First-principles data

## clean Cu(111), reaction SiMe2(nBu)(NMe2) → SiMe2(nBu)* + NMe2* (SiMe2(nBu)(NMe2) = butyl(dimethylamino)dimethylsilane), 1.48 nm² cell, gas at 10 Pa
transition-state theory on rev-vdW-DF2//r2SCAN+rVV10 results
remark: this method missed its lab check on sticking probabilities; with estimated vibrations
log10 of the rate constant of the reaction from the adsorbed state in s⁻¹ (250 °C): -5.1

## interstitial O2 in an amorphous In–Ga–Zn oxide with atomic ratio In:Ga:Zn = 2:3:1, at a site beside a void where it rests at charge 0 as a triplet O2 molecule, with O bonded to no metal, and O bonded to Zn at 2.21 Å
HISS results
remark: a learned potential made the glass; not checked against measurements, and a related check on crystals missed; one site in one model
effective correlation energy U: 0.73 eV

## clean Pt(111), reaction RuO4 → RuO3* + O*, 1.07 nm² cell, gas at 10 Pa
transition-state theory on rev-vdW-DF2//r2SCAN+rVV10 results
remark: this method missed its lab check on sticking probabilities; a structure isn't fully relaxed; its electronic state is in doubt
Arrhenius activation energy of the reaction from the adsorbed state (250 °C): 0.63 eV
log10 of the rate constant of the reaction from the adsorbed state in s⁻¹ (250 °C): 6.3
log10 of the reverse rate constant in s⁻¹ (250 °C): 8.0
log10 of the forward rate per site in s⁻¹, ignoring the reverse reaction (250 °C): 4.2

## the reaction RuH(PF2)(PF3)2* → Ru(PF2)(PF3)2* + H* on Ru(0001)
harmonic transition-state theory on optB88-vdW//rev-vdW-DF2 results
remark: the same calculation in rev-vdW-DF2 missed its lab check on barriers
log10 of the forward rate constant in s⁻¹ (200 °C): 10.9
log10 of the forward rate constant in s⁻¹ (300 °C): 11.3
log10 of the forward rate constant in s⁻¹ (400 °C): 11.6
log10 of the backward rate constant in s⁻¹ (300 °C, per site at unit coverages): 11.5

## solution-phase Si-Si bond oxidation of SiH2(OH)-SiH3 (Si cluster model, oxidizer: H2O2, solvent: water), 3 further explicit waters, etchant at 1 mol/L, multistep oxidation
DLPNO-CCSD(T)/CBS//B3LYP-D4 plus ωB97M-V/SMD solvation results
remark: this method missed its lab check
Gibbs energy barrier at 25 °C (largest rise from the reactants or any minimum reached first): 91.3 kJ/mol
log10 of the Eyring rate per bond in s⁻¹ (25 °C, 1 mol/L of etchant): -3.2

## hydroxyl-covered monoclinic HfO2(-111) with OH densities of 2.3 nm⁻² (terminal) and 2.3 nm⁻² (bridging), N atom (bonded to 3 C; one of 2 alike) of intact adsorbed 1,3-dimethylimidazol-2-ylidene, coverage 0.76 per nm²
PBEsol ΔSCF on r2SCAN+rVV10 geometries results
remark: not checked against measurements
core-level N 1s binding-energy shift (relative to N bonded to 3 C in gaseous IMe): 0.41 eV

## Pt-doped Mo(111) (one substitutional dopant, site 2.5 Å below the surface)
rev-vdW-DF2 results
height of Pt above the clean surface's top atoms: -2.52 Å
displacement of Pt from the lattice site: 0.07 Å
distance from Pt to the nearest Mo: 2.67 Å
Bader charge of Pt: -1.13 e
largest displacement of a host atom: 0.14 Å

## pristine RuAl (110) facet, C atom (bonded to H, N and C, and to Al and Ru of the surface) of intact adsorbed pyridine, coverage 1.00 per nm²
r2SCAN+rVV10 results
bond length C-H: 1.13 Å
bond length C-N: 1.40 Å
bond length C-C: 1.47 Å
bond length C-Al (to the surface): 2.17 Å
bond length C-Ru (to the surface): 2.31 Å
height above the adsorbate-free surface's top heavy atom: 1.7 Å